Calculated properties

hybrid DFT (HSE06) run on AgHg2AlTe4 (space group I-42m), substitutional Au on the Hg site, 1 out of 8 (remark: doubtful) finished: net spin magnetic moment per cell = 1 Bohr magnetons
MVS run on Y2PtTe (11-20) surface (space group R3m), slab thickness = 6.2 Å (remark: doubtful: the gap is so narrow that the bands may be crossed or inverted) finished: calculated direct band gap = 0.059 eV
HISS run on RhPd4Zn5 (101) surface (space group P4/mmm), slab thickness = 11.9 Å (remark: doubtful: it includes the strain energy of another functional's geometry) finished: surface formation energy = 1.80 J m-2
DFT (PBEsol) run on Sr3MgIn (001) surface (space group Cmcm), slab thickness = 8.7 Å finished: calculated VBM–CBM gap = 0.00 eV
DFT (PBEsol) run on Pd3Ag (0001) surface (space group P63/mmc), slab thickness = 9.1 Å finished: calculated VBM–CBM gap = 0.00 eV
DFT (PBEsol) run on NbW6 (space group C2/m) finished: cell volume per atom = 15.9 Å³ per atom
DFT (PBEsol) run on In5As2Sb3 (space group C2/m) finished: lowest ω_opt(Γ) (< 0 if imaginary) = 41.12 cm^-1
DFT-LDA run on Zr2NiAl8 (space group P4/mmm), neutral Zr vacancy, 33-atom simulation cell finished: N(E) within ~0.4 eV of EF = 0.351 states/eV per atom
PET-OMat-S (machine-learned potential) run on V2CoNiSi2 (11-20) surface (space group R-3m), slab thickness = 7.6 Å finished: surface formation energy = 1.90 J m-2
mBEEF run on AgGaSTe (space group Cc) finished: hole eff. mass (directional harmonic avg.) = 0.284 m₀
r2SCAN+SOC run on Ti2Ga5 (100) surface (space group P4/mbm), slab thickness = 13.6 Å finished: work function φ = 3.92 eV
DFT (r2SCAN) run on ZrTiGeSi3 (100) surface (space group C2), slab thickness = 8.7 Å finished: ⟨dNN⟩ = 2.514 angstrom, slab thickness d between the centres of the outermost atoms = 6.876 angstrom, closest atom–atom distance = 2.381 angstrom
DFT (PBEsol) run on TiSi4C5 (space group Cm), neutral Si vacancy (site 4 of 4), 30-atom simulation cell (remark: doubtful: the moment doesn't fit the electron count, so bands are partly filled on this k-mesh) finished: calculated maximum gap around the Fermi energy = 0.709 eV, calculated highest occupied to lowest unoccupied eigenvalue gap = 0.000 eV
MS1 run on AlB2-type molybdenum diboride finished: N(E) within ~0.4 eV of EF = 0.478 states/eV per atom
vdW-DF3-opt1 run on Cu8Ge (100) surface (space group I4/mmm), slab thickness = 11.4 Å (remark: doubtful) finished: N(E) within ~0.2 eV of EF = 0.295 states/eV per atom
hybrid DFT (HSE06) run on Sc5PdNi4 (110) surface (space group P4/mmm), slab thickness = 6.7 Å finished: calculated VBM–CBM gap = 0.00 eV
hybrid DFT (HSE06) run on La2CoAlO6 (space group R-3), (11-20) surface, 5.4 Å film finished: surface formation energy = 1.12 J m-2
r2SCAN+D3(BJ)-ATM run on BaH4O2Br2 (space group C2/c) finished: E_f = -1.65 eV/atom; vs experimental value: formation enthalpy -1366.1 kJ/mol (298 K)
MS0 run on HfVBr6 (space group P-31m), neutral interstitial Li atom, 24-atom simulation cell finished: net spin magnetic moment per cell = 8 Bohr magnetons, maximum site-projected spin moment = 2.479 Bohr magnetons
DFT (PBEsol) run on Ga7P4As2Sb (space group Cm) finished: calculated highest occupied to lowest unoccupied eigenvalue gap = 0.000 eV
PET-MAD-S 1.6 (machine-learned potential) run on Rb2InBiCl6 (space group R3) finished: E_f = -1.60 eV/atom
DFT-LDA run on calcium metagermanate perovskite (001) surface (space group Pnma), slab thickness = 5.3 Å finished: valence band maximum below the vacuum level = 5.41 eV
hybrid DFT (HSE06) run on V3Mo4 (space group R-3) finished: N(E) within ~0.4 eV of EF = 0.602 states/eV per atom
DFT (r2SCAN) run on CoNi3Cu4 (space group P4mm), neutral Ni antisite on the Co site, 32-atom simulation cell finished: N(E) within ~0.4 eV of EF = 0.689 states/eV per atom, electron spin polarization in an energy window around EF = -55.32 %, net spin magnetic moment per cell = 13.42 Bohr magnetons, maximum site-projected spin moment = 2.015 Bohr magnetons